DFT results

* Pt4SnSi in R-3m: r2SCAN width of the hyperbolic region 0.00 eV, avg. Im ε_inter for λ from 800 to 2500 nm 30
* Sc6Ag5In intermetallic in Cmmm: r2SCAN width of the hyperbolic region 0.00 eV, avg. Im ε_inter for λ from 800 to 2500 nm 18
* SrLaAg2 in P4/mmm: r2SCAN width of the hyperbolic region 0.00 eV, avg. Im ε_inter for λ from 800 to 2500 nm 26
* LuNiOsSi2 in I-4m2: r2SCAN width of the hyperbolic region 0.00 eV, avg. Im ε_inter for λ from 800 to 2500 nm 30
* ScMg5Pt6 intermetallic in Cmmm: r2SCAN width of the hyperbolic region 0.00 eV, avg. Im ε_inter for λ from 800 to 2500 nm 36
* strontium palladium gold germanide Sr2Pd3AuGe4 in P-4m2: r2SCAN width of the hyperbolic region 0.00 eV, avg. Im ε_inter for λ from 800 to 2500 nm 36
* Ca3ScIn12 intermetallic in P4/mmm: r2SCAN width of the hyperbolic region 0.00 eV, avg. Im ε_inter for λ from 800 to 2500 nm 59
* Ta14NbAl in Cmmm: r2SCAN width of the hyperbolic region 0.00 eV, avg. Im ε_inter for λ from 800 to 2500 nm 48
* LaAg2In2 intermetallic in I4/mmm: r2SCAN width of the hyperbolic region 0.00 eV, avg. Im ε_inter for λ from 800 to 2500 nm 24
* LaMg7Ni5 intermetallic in Imm2: r2SCAN width of the hyperbolic region 0.00 eV, avg. Im ε_inter for λ from 800 to 2500 nm 45
* ZnGa4Sn intermetallic in P6/mmm: r2SCAN width of the hyperbolic region 0.00 eV, avg. Im ε_inter for λ from 800 to 2500 nm 118
* La4NiIn intermetallic in C2/c: r2SCAN width of the hyperbolic region 0.00 eV, avg. Im ε_inter for λ from 800 to 2500 nm 50